With transition-state theory on optB88-vdW//r²SCAN+rVV10, we obtain for the reaction Mo(CO)6 → Mo(CO)5* + CO* on clean platinum (111) surface (lateral cell area 1.07 nm², under 10 Pa of gas) (remark: r2SCAN+rVV10 missed its lab check on sticking probabilities; a lower, reacted state exists; its electronic state is in doubt) an Arrhenius activation energy of the reaction from the adsorbed state at 250 °C of 0.10 eV, a log10(k/s⁻¹) from the adsorbed state at 250 °C of 11.8, a base-10 logarithm of the reverse rate coefficient in s⁻¹ at 250 °C of 2.0 and a log10 γ (γ = reaction probability per collision) at 250 °C of 0.0.

Calculations on the reaction O-H* + HfCl4 → O-HfCl3* + HCl at a full inhibitor layer of 3-hexyne (bound by hexyne + H* → C6H11*; 2.7 per nm²), less one molecule per cell, on amorphous MoO3 with 4.1 OH per nm² (a model of molybdenum's native oxide) (1.46 nm² cell, gas at 10 Pa) with transition-state theory on r²SCAN+rVV10 (remark: not checked against measurements; a surface atom is drawn up, over an unknown barrier; from a constrained structure, not a true saddle; one patch of a glass that a learned potential made; the products lie above the transition state; with estimated vibrations) yield an Arrhenius activation energy of the reaction from the adsorbed state at 250 °C of 0.35 eV, a log10 of the pre-exponential factor for the reaction from the adsorbed state in s⁻¹ at 250 °C of 13.1, a log10(k/s⁻¹) from the adsorbed state at 250 °C of 9.8 and a log10 γ (γ = reaction probability per collision) at 250 °C of -1.1.

With transition-state theory on rev-vdW-DF2//r²SCAN+rVV10, we obtain for the reaction Zr(NMe2)4 → C8H23N4Zr* + H* (by C-H scission; Zr(NMe2)4 = tetrakis(dimethylamido)zirconium) at a full inhibitor layer of butanethiol (bound by BuSH → C4H9S* + ½ H2; 6.1 per nm²) on bare Cu(111) (1.48 nm² cell, gas at 10 Pa) (remark: not checked against measurements; a surface atom is drawn up, over an unknown barrier; from a constrained structure, not a true saddle; with estimated vibrations) an Arrhenius activation energy of the reaction from the adsorbed state at 250 °C of 3.13 eV, a log10(k/s⁻¹) from the adsorbed state at 250 °C of -19.4 and a log10 γ (γ = reaction probability per collision) at 250 °C of -35.4.

With transition-state theory on r²SCAN+rVV10, we obtain for the reaction Ru(EtCp)(C7H8)* + H2 → RuH(C7H8)* + EtCpH on Cu2O(100) with 5.6 bridging OH per nm² (a model of copper's native oxide), carrying the product of Ru(EtCp)2 → C14H17Ru* + H* (by C-H scission, and then H2O leaves to the gas, taking the surface's OH with it) (lateral cell area 1.43 nm², under 10 Pa of gas) (remark: not checked against measurements; the precursor's own reaction is doubtful; the reference surface relaxed to a lower form; the surface rearranged as it relaxed) an Arrhenius activation energy of the reaction from the adsorbed state at 250 °C of 1.80 eV, a log10 of the pre-exponential factor for the reaction from the adsorbed state in s⁻¹ at 250 °C of 11.1, a log10(k/s⁻¹) from the adsorbed state at 250 °C of -6.2, a base-10 logarithm of the reverse rate coefficient in s⁻¹ at 250 °C of 12.7, an Arrhenius activation energy for product desorption into the gas phase at 250 °C of 0.77 eV and a log10(A_des / s⁻¹) for the gaseous product at 250 °C of 18.7.

With transition-state theory on optB88-vdW//r²SCAN+rVV10, we obtain for the reaction O-H* + Ru(tmm)(CO)3 → O-Ru(CO)3(tmm·H)* (Ru(tmm)(CO)3 = tricarbonyl(trimethylenemethane)ruthenium) at a full inhibitor layer of trimethoxy(phenyl)silane (bound by SiPh(OMe)3 + H* → SiC8H11O2* + CH4O; 2.1 per nm²), less one molecule per cell, on a-SiO2 with a surface OH coverage of 4.1 per nm² (lateral cell area 1.45 nm², under 10 Pa of gas) (remark: not checked against measurements; from a constrained structure, not a true saddle; one patch of a glass that a learned potential made; the reference layer relaxed to a lower form; the slab has a lower form; with estimated vibrations) an Arrhenius activation energy of the reaction from the adsorbed state at 250 °C of 1.48 eV, a log10(k/s⁻¹) from the adsorbed state at 250 °C of -2.3, a base-10 logarithm of the reverse rate coefficient in s⁻¹ at 250 °C of -0.2 and a log10 of the gross forward rate per site in s⁻¹ at 250 °C, not corrected for the reverse reaction of -7.3.

Calculations on the reaction [C2H3O2]* + Mo(CO)6 → [C2H3O2]Mo(CO)5* + CO at a full inhibitor layer of acetic acid (bound by AcOH + OH* → C2H3O2* + H2O; 5.4 per nm²), less one molecule per cell, on amorphous Al2O3 with 7.2 OH per nm² (1.11 nm² cell, gas at 10 Pa) with transition-state theory on optB88-vdW//r²SCAN+rVV10 (remark: not checked against measurements; one patch of a glass that a learned potential made; the reference layer relaxed to a lower form; the slab has a lower form; with estimated vibrations) yield an Arrhenius activation energy of the reaction from the adsorbed state at 250 °C of 1.19 eV, a log10(k/s⁻¹) from the adsorbed state at 250 °C of 0.7, a base-10 logarithm of the reverse rate coefficient in s⁻¹ at 250 °C of 8.8 and a log10 γ (γ = reaction probability per collision) at 250 °C of -8.3.

Calculations on the reaction aniline → NHPh* + H* (by N-H scission) on bare Ir(111) (1.02 nm² cell, gas at 10 Pa) with transition-state theory on optB88-vdW//r²SCAN+rVV10 (remark: r2SCAN+rVV10 missed its lab check on sticking probabilities) yield an Arrhenius activation energy of the reaction from the adsorbed state at 250 °C of 0.81 eV, a log10(k/s⁻¹) from the adsorbed state at 250 °C of 5.4, a base-10 logarithm of the reverse rate coefficient in s⁻¹ at 250 °C of 9.0 and a log10 γ (γ = reaction probability per collision) at 250 °C of 0.0.

Calculations on the reaction O-H* + HfCl4 → O-HfCl3* + HCl on surface-hydroxylated (-111)-oriented monoclinic HfO2 carrying 2.3 terminally bound and 2.3 bridged OH per nm² (lateral cell area 1.31 nm², under 10 Pa of gas) with transition-state theory on HSE06-D3(BJ)//r²SCAN+rVV10 (remark: r2SCAN+rVV10 missed its lab check on sticking probabilities; the saddle may be that of another motion; with estimated vibrations) yield an Arrhenius activation energy of the reaction from the adsorbed state at 250 °C of 0.55 eV, a log10(k/s⁻¹) from the adsorbed state at 250 °C of 7.1, a base-10 logarithm of the reverse rate coefficient in s⁻¹ at 250 °C of 12.7 and a log10 γ (γ = reaction probability per collision) at 250 °C of 0.0.

With transition-state theory on r²SCAN+rVV10, we obtain for the reaction MoOF4 → MoF4* + O* at a full inhibitor layer of acetic acid (bound by AcOH → C2H3O2* + ½ H2; 7.4 per nm²), less one molecule per cell, on clean tungsten (110) surface (lateral cell area 1.48 nm², under 10 Pa of gas) (remark: not checked against measurements; the inhibitors move aside, over an unknown barrier; with estimated vibrations) an Arrhenius activation energy of the reaction from the adsorbed state at 400 °C of 0.09 eV, a log10 of the pre-exponential factor for the reaction from the adsorbed state in s⁻¹ at 400 °C of 13.2, a log10(k/s⁻¹) from the adsorbed state at 400 °C of 12.6, a base-10 logarithm of the reverse rate coefficient in s⁻¹ at 400 °C of 9.1 and a log10 of the gross forward rate per site in s⁻¹ at 400 °C, not corrected for the reverse reaction of 4.2.

With transition-state theory on r²SCAN+rVV10, we obtain for the reaction O-[C3H9Si]* + MoCl5 → O-MoCl4* + [C3H9Si]Cl at a full inhibitor layer of (dimethylamino)trimethylsilane (bound by SiMe3(NMe2) + H* → SiC3H9* + C2H7N; 3.9 per nm²) on amorphous Ta2O5 with 4.7 OH per nm² (1.27 nm² cell, gas at 10 Pa) (remark: not checked against measurements; a higher saddle may lie on the way; an unconfirmed saddle; one patch of a glass that a learned potential made; other bonds change too; the slab has a lower form; with estimated vibrations) an Arrhenius activation energy of the reaction from the adsorbed state at 400 °C of 2.86 eV, a log10 of the pre-exponential factor for the reaction from the adsorbed state in s⁻¹ at 400 °C of 12.8, a log10(k/s⁻¹) from the adsorbed state at 400 °C of -8.5, a base-10 logarithm of the reverse rate coefficient in s⁻¹ at 400 °C of 5.8 and a log10 γ (γ = reaction probability per collision) at 400 °C of -22.3.

Calculations on the reaction HfCl4 → HfCl3* + Cl* at a full inhibitor layer of 3-hexyne (bound by hexyne → C6H9* + ½ H2; 3.2 per nm²), less one molecule per cell, on clean ruthenium (0001) surface (lateral cell area 1.57 nm², under 10 Pa of gas) with transition-state theory on r²SCAN+rVV10 (remark: not checked against measurements; from a constrained structure, not a true saddle; the top may be a constrained point on the way into the layer; with estimated vibrations) yield an Arrhenius activation energy of the reaction from the adsorbed state at 250 °C of 0.09 eV, a log10 of the pre-exponential factor for the reaction from the adsorbed state in s⁻¹ at 250 °C of 13.0, a log10(k/s⁻¹) from the adsorbed state at 250 °C of 12.1, a base-10 logarithm of the reverse rate coefficient in s⁻¹ at 250 °C of 2.6 and a log10 of the gross forward rate per site in s⁻¹ at 250 °C, not corrected for the reverse reaction of 2.8.

Calculations on the reaction MeSH → SMe* + H* (by S-H scission, on the surface's metal atoms; MeSH = methanethiol) on clean TiN(100) (lateral cell area 1.16 nm², under 10 Pa of gas) with transition-state theory on rev-vdW-DF2//r²SCAN+rVV10 (remark: this method missed its lab check on sticking probabilities; a structure isn't fully relaxed) yield an Arrhenius activation energy of the reaction from the adsorbed state at 250 °C of 0.51 eV, a log10(k/s⁻¹) from the adsorbed state at 250 °C of 7.6, a base-10 logarithm of the reverse rate coefficient in s⁻¹ at 250 °C of 5.8 and a log10 γ (γ = reaction probability per collision) at 250 °C of -2.6.

With transition-state theory on rev-vdW-DF2//r²SCAN+rVV10, we obtain for the reaction NH2* + triazole → C2H2N3* + NH3 (triazole = 1,2,4-triazole) on non-crystalline Si3N4 with 4.3 surface NH2 and 4.3 surface NH per square nanometer (lateral cell area 1.16 nm², under 10 Pa of gas) (remark: this method missed its lab check on sticking probabilities; a lower path may exist; its edge-sharing tetrahedra may be unusually reactive; one patch of a glass that a learned potential made; the slab has a lower form) an Arrhenius activation energy of the reaction from the adsorbed state at 250 °C of 1.34 eV, a log10(k/s⁻¹) from the adsorbed state at 250 °C of -0.5, a base-10 logarithm of the reverse rate coefficient in s⁻¹ at 250 °C of 0.9 and a log10 γ (γ = reaction probability per collision) at 250 °C of -8.8.

With transition-state theory on HSE06-D3(BJ)//r²SCAN+rVV10, we obtain for the reaction O-H* + MoCl5 → O-MoCl4* + HCl at a full inhibitor layer of bis(dimethylamino)dimethylsilane (bound by SiMe2(NMe2)2 + 2 H* → SiC4H13N* + C2H7N; 2.0 per nm²), less one molecule per cell, on W native oxide, modeled as a-WO3 with 4.1 OH/nm² (lateral cell area 1.46 nm², under 10 Pa of gas) (remark: not checked against measurements; a structure isn't fully relaxed; from a constrained structure, not a true saddle; one patch of a glass that a learned potential made; with estimated vibrations) an Arrhenius activation energy of the reaction from the adsorbed state at 400 °C of 0.03 eV, a log10(k/s⁻¹) from the adsorbed state at 400 °C of 12.9 and a log10 γ (γ = reaction probability per collision) at 400 °C of 0.0.

With transition-state theory on ωB97M-V//r²SCAN+rVV10, we obtain for the reaction O-H* + Ru(EtCp)2 → O-Ru(EtCp)* + EtCpH (Ru(EtCp)2 = bis(ethylcyclopentadienyl)ruthenium) at a full inhibitor layer of (dimethylamino)trimethylsilane (bound by SiMe3(NMe2) + H* → SiC3H9* + C2H7N; 3.0 per nm²), less one molecule per cell, on hydroxylated monoclinic ZrO2(-111), with 4.5 bridging OH per nm² (1.33 nm² cell, gas at 10 Pa) (remark: not checked against measurements; with estimated vibrations) an Arrhenius activation energy of the reaction from the adsorbed state at 250 °C of 3.63 eV, a log10(k/s⁻¹) from the adsorbed state at 250 °C of -22.5, a base-10 logarithm of the reverse rate coefficient in s⁻¹ at 250 °C of 6.6 and a log10 γ (γ = reaction probability per collision) at 250 °C of -29.6.

Calculations on the reaction Ge-H* + SnCl4 → Ge-Cl* + SnHCl3 on Ge(100)-2×1:H, with a single H on every dimer atom (lateral cell area 1.28 nm², under 10 Pa of gas) with transition-state theory on HSE06-D3(BJ)//r²SCAN+rVV10 (remark: r2SCAN+rVV10 missed its lab check on sticking probabilities) yield an Arrhenius activation energy of the reaction from the adsorbed state at 250 °C of 0.89 eV, a log10(k/s⁻¹) from the adsorbed state at 250 °C of 3.7, a base-10 logarithm of the reverse rate coefficient in s⁻¹ at 250 °C of 3.9 and a log10 γ (γ = reaction probability per collision) at 250 °C of -7.2.